| Crystal | Space group | System | Method | Remark | Result |
|---|---|---|---|---|---|
| ordered Mg0.5Zn0.5O | R-3m | ε_biax = +0.8% in the (0001) plane | rigid-ion Morse (force field) | - | strain energy 1.343 meV/atom; mean in-plane stress (negative in compression) 2.858 GPa |
| BaO6SrZr2 | P4/mmm | +3% biaxial strain in (001), no Poisson relaxation | PBEsol | doubtful | hole eff. mass (directional harmonic avg.) 1.302 m_0 |
| B4WZr | P-6m2 | - | r²SCAN | - | calculated band gap 0.00 eV |
| HfZrTi2Cr8 | P3m1 | on the lattice of HfZrTi2W8 | r²SCAN+rVV10 | doubtful | total magnetic moment per atom 1.55 Bohr magnetons per atom |